Task: estimate the HSE06 result for As substituting for Al near the interface of Al2O3 with the cation-terminated In0.5Ga0.5As(001) surface (5.8 Å into the amorphous Al2O3 from interface 1, the upper cation-terminated (001) face of In0.5Ga0.5As against Al2O3, at a site bonded to 5 O, Fermi level at the VBM of In0.5Ga0.5As, against grey As and fcc Al) (remark: one site in one model; includes a wider rearrangement of the stack; not converged with the cell's size; a hybrid's energy for a metal is a doubtful reference; not checked against measurements).
Answer: defect formation energy E_f for q = 0 5.17 eV

Task: estimate the r2SCAN+rVV10 result for rutile-type TiO2 with 2 Ga and 1 W substituted on the Ti sublattice per 16-formula-unit cell (energetically lowest arrangement found, zero-stress geometry, Fmm2 (No. 42)) (remark: not checked against measurements).
Answer: effective CN of Ga atoms 6, largest gallium shift from the ideal position 0.02 Å, avg. bond distance for W 1.913 Å, minimum first-shell bond length R_min of W 1.873 Å, effective CN of W atoms 5.9 and largest tungsten shift from the ideal position 0.05 Å

Q: What does HSE06 (relaxed in HSE06) + transition-state theory with r2SCAN prefactors give for interstitial H in amorphous In-Sn-Zn oxide (In:Sn:Zn = 4:1:1) (150-atom sample no. 2) (remark: a learned potential made the glass; the activation energy is too high, to judge by measurements on In-Ga-Zn oxides)?
A: The activation energy of the defect's diffusivity at charge +1, 100 to 400 °C is 1.14 eV and the Arrhenius pre-exponential of the diffusivity as log10(D0 in cm²/s), q = +1, T = 100–400 °C is -1.4.

Task: estimate the BEEF-vdW on rev-vdW-DF2 geometries result for an ordered monolayer of the phosphonic acid C11H23O3P (R-PO(OH)2 → RPO3H* + H*, R = undec-10-enyl, H* on a surface anion) on bare (10-10) surface of GaN (surface density 2.43 molecules per nm², 2 in each cell) (remark: this kind of calculation missed its lab check; such changes were mostly too negative; protons moved, so the layer isn't quite the equation's product).
Answer: coating-induced work function change Δφ from the vacuum level shift under flat-band conditions 1.10 eV

Task: estimate the harmonic transition-state theory on r2SCAN+rVV10//rev-vdW-DF2 result for the reaction Co(tmeda)Cl2* → CoCl2* + tmeda* on Si-terminated CoSi2(111) (tmeda: tetramethylethylenediamine) (remark: the same calculation in rev-vdW-DF2 missed its lab check on barriers; a lower minimum than the products' lies just after the saddle).
Answer: log₁₀(k_−1/s⁻¹), reverse step, per site with θ = 1 for each reacting adsorbate, T = 300 °C 4.7

Q: What does ωB97X-D3(BJ) give for gaseous PH2(NiPr2) (name: (diisopropylamino)phosphine)?
A: The P Hirshfeld charge is 0.08 e, the Hirshfeld charge of each terminal hydrogen attached directly to the central phosphorus is -0.03 e and the net Hirshfeld charge on the diisopropylamido (NiPr₂) ligand is -0.03 e.

Task: estimate the r²SCAN result for La_i in amorphous Ti38B25N37 (geometry-optimized from the largest cavities, site average) (remark: a learned potential made the glass).
Answer: net atomic charge of La from Bader analysis, saddle point of the easiest hop 1.59 e, volume assigned to lanthanum by Bader partitioning at the transition state of the lowest-activation-energy hop 19.6 Å^3, magnetic moment on La at the transition state for the lowest-energy-barrier hop 0 μB and La nearest-neighbor distance in the transition state of the easiest hop 2.38 Å

Q: What does r2SCAN+rVV10 give for the removal of one surface atom as TiCl4(g) on rearranged form of hydroxylated tetragonal SrTiO3(001), SrO-ended, with OH that bridge two Sr and lattice OH, after replacing 6.6 OH per nm² by Cl (1.21 nm² cell) (remark: not checked against measurements; a rebuilt layer, which a real surface needn't reach; an upper bound)?
A: The energy cost of removal at the easiest site found, with any ligands abstracted from the surface is 8.51 eV.

Q: What does harmonic transition-state theory on optB88-vdW//rev-vdW-DF2 give for the reaction Mo(CH2CHCH2)Cp(CO)2* + O* → MoCp(CO)2* + CH2CH(CH2)O* on Mo(321) (remark: the same calculation in rev-vdW-DF2 missed its lab check on barriers; an adsorbate's ring lies on the surface, and has nearly left its metal; the path may rise further; the barrier may be far too high, as the path may not begin at the reactant's lowest pose; only an estimate, as no saddle converged)?
A: The log10 of the forward rate coefficient in s⁻¹ per surface site at 200 °C, for unit coverages of the reactants is -4.0, the log10 of the forward rate coefficient in s⁻¹ per surface site at 300 °C, for unit coverages of the reactants is -0.9 and the log10 of the forward rate coefficient in s⁻¹ per surface site at 400 °C, for unit coverages of the reactants is 1.2.

Q: What does LC-ωPBE-D3(BJ)/SMD//B3LYP-D4 give for water-induced Cd–S bond scission in aqueous Cd(OH)(H2O)2-SH (a molecular model of CdS) (3 extra explicit H2O, pure water, hydrolysis reaction) (remark: this method missed its lab check; the metal has fewer neighbors than in many solids, so may react far more easily than its film; the metal may hold too few waters; ωB97M-V's barriers on metals are below measured ones)?
A: The ΔG‡ at 25 °C (maximum rise in G from the reactants or any prior minimum) is 62.8 kJ/mol and the log₁₀(k_TST/s⁻¹) per bond (pure H₂O, 25 °C) is 1.8.

Q: What does LAK on r2SCAN geometries give for an O atom (bonded to 2 In, 1 Ga and 1 Zn at 1.87 to 2.20 Å) in amorphous mixed oxide of indium, gallium and zinc in the atomic proportions 3:2:1 (no defects, quench #8) (remark: such values missed their lab check; a learned potential made the glass)?
A: The ¹⁷O quadrupole coupling constant (C_Q) is -2.57 MHz.

Task: estimate the ωB97X-D3(BJ) result for the post-reaction complex of the ligand exchange HfH(CH3O)3 + AlH3 → HfH2(CH3O)2 + AlH2(CH3O) in the gas phase (calculated as a singlet).
Answer: entropy relative to the separated reactants at 298 K and 1 bar -164.5 J/(mol K), O–Al distance for the extra bond between the two reactants 1.85 Å, MBO of the extra O–Al bond between the two reactants 0.61 and Hirshfeld charge of the first reactant fragment 0.16 e

Task: estimate the rev-vdW-DF2 result for the band of the twist of SiH2 bonded to two Si (mixed with the rock of SiH3 bonded to Si; one mode per cell) at the reacting site after the step Si2H6(g) → Si2H5* + H* (at two neighbouring top atoms (bare Si and bare Si)) on otherwise H-terminated Si(111) (1.2 nm² supercell) (remark: the product may have lower forms).
Answer: harmonic vibrational frequency 666 1/cm

Q: What does r²SCAN give for an O atom (bonded to 3 In and 1 Zn; 3.05 Å from the defect) at interstitial H (charge -1; as H on metal; nearest metals In at 1.7 Å, In at 1.8 Å, In at 2.7 Å, Zn at 3.4 Å and Zn at 3.6 Å) in amorphous In-Zn-O with In:Zn = 5:1 (remark: not checked against measurements; a learned potential made the glass; usually not the lowest form at this charge; without the cell's charged background, about 0.2 eV higher per unit of positive charge; with the core hole its sign may differ)?
A: The initial-state O 1s core-level shift (CLS) from the mean O binding energy in the defect-free film is -0.04 eV and the initial-state ΔBE(O 1s) vs. the same atom without the defect is 0.17 eV.

Q: What does r2SCAN+rVV10 give for a gain peak (mostly the bend of OH bonded to Hf and Si) in the infrared difference spectrum (after less before, reacting groups only, field normal to the surface, 20 cm-1 line width) of the step O-HfCl3* + H2O2 → O-HfCl2(OOH)* + HCl (earlier: HfCl4 binds at O-H and loses Cl as HCl) on α-cristobalite SiO2(101) with 4.9 single silanols per nm² (1.6 nm² cell) (remark: such values missed their lab check in r2SCAN+rVV10; the product may have lower forms)?
A: The harmonic vibrational frequency is 1185 1/cm.

Task: estimate the r²SCAN result for Cr at the Rh/SiO2 coincidence phase boundary, (111) plane of Rh against the O-terminated (0001) plane of α-quartz SiO2 (substitutional at the Rh site under greatest compression, 0.81 nm² per solute, 13:4 supercell matching, rotation 13.9°, in-plane strain in SiO2 of -1.5% and -1.5%) (remark: not checked against measurements; an idealized interface, with no sites tried inside the SiO2).
Answer: energy change on moving the solute from a substitutional site in bulk Rh to the segregation site -1.30 eV

Q: What does LAK on r2SCAN geometries give for an In atom (bonded to 6 O; to 5 O without the defect; 2.89 Å from the defect) at interstitial H (charge +1; as a hydroxyl; nearest metals In at 2.6 Å, In at 2.7 Å, In at 2.7 Å, In at 2.8 Å and In at 2.9 Å) in amorphous In-Zn-O with In:Zn = 1:1 (remark: such values missed their lab check, which had only other elements; a learned potential made the glass; the sign means little, as η is near 1)?
A: The ¹¹⁵In NMR quadrupolar coupling parameter C_Q is -171 MHz.

Task: estimate the r2SCAN+rVV10 result for the reaction In-O + H2S → In-SH + H-O of one molecule with one In-O bond in InGaZnO4 in non-crystalline form (at one 2.13 Å bond picked as typical, with the attacked In bonded to 6 O, and the leaving O to 1 Ga and 2 In at angles of 98° and 136° to the bond, before the molecule comes) (remark: a learned potential made the glass).
Answer: Bader atomic charge Q of the attacked indium centre 1.92 e and q_Bader(leaving O) -1.29 e

Task: estimate the r2SCAN on r2SCAN+rVV10 geometries result for the reaction Si-O + NH3 → Si-NH2 + H-O of one molecule with one Si-O bond in Zn2SiO4 in non-crystalline form (one scissile bond (1.6 Å, chosen for a low TS), attacked Si center bound to 4 O, leaving-group O to 1 Si and 1 Zn at 109° to the scissile bond) (remark: the same calculation in r2SCAN+rVV10 missed its lab check on reaction energies; a learned potential made the glass; other bonds change too; the search is unsure in glasses with a metal; includes a lasting rearrangement of the glass).
Answer: energy of reaction from the separated gas molecule and glass, negative when energetically favored -0.03 eV

Q: What does r2SCAN with a full core hole give for an O atom (neighbours Ga at 1.88 Å (which has 5 O), Ga at 1.92 Å (5 O), Ga at 1.92 Å (5 O)) in amorphous In-Ga-O with In:Ga = 1:5 (quenched sample no. 7, free of defects, convolved with a 1 eV broadening function, energies calibrated on the observed peak of ZnO) (remark: not checked against measurements; a learned potential made the glass)?
A: The oxygen K-edge photoabsorption cross section at peak 1 of 3 is 1.21 Mb, the O K-edge XAS peak cross-section (peak 2 of 3) is 1.09 Mb and the O K-edge XAS peak height (absolute cross section, 3rd of 3 peaks) is 0.53 Mb.

Task: estimate the r2SCAN with semicore states result for an O atom (bonded to 4 Zn at 1.95 to 2.03 Å) (the lower in coupling of 2 such) in amorphous Ga-Zn-O with Ga:Zn = 1:5 (no defects, quench #7) (remark: such values missed their lab check; a learned potential made the glass).
Answer: ¹⁷O quadrupole coupling constant (C_Q) -1.64 MHz

Q: What does optB88-vdW//rev-vdW-DF2 give for the reaction AlCpI* → AlI* + (Cp)* on Al-terminated Ni2Al3(10-11) (remark: this method puts whole depositions too far uphill)?
A: The ΔE of reaction with adsorbates at infinite separation is -0.57 eV.

Task: estimate the ωB97M-V//ωB97X-D3(BJ) result for the gas-phase protolysis SiCl3OH + H2O → SiCl2(OH)2 + HCl.
Answer: transmission coefficient κ (Eckart tunneling, highest TS, 100 °C) 1, transmission coefficient κ (Eckart tunneling, highest TS, 200 °C) 1, transmission coefficient κ (Eckart tunneling, highest TS, 300 °C) 1 and transmission coefficient κ (Eckart tunneling, highest TS, 400 °C) 1

Task: estimate the r2SCAN+rVV10 result for the reaction RuO4 → RuO3* + O* (dissociative adsorption) on bare Rh(111) (0.99 nm² cell) (remark: this method missed its lab check on barriers; a barrierless path may exist; r2SCAN+rVV10's magnetism here may be an artefact).
Answer: activation barrier relative to the adsorbed state 0.61 eV, ΔETS with reactants at infinite separation as reference -2.91 eV and activation energy for the back reaction 1.04 eV